Crystal; Space group; Functional; mh* (harmonic average over directions) [m_0]
Cd2AsAt; I-42d; r2SCAN-L; 0.151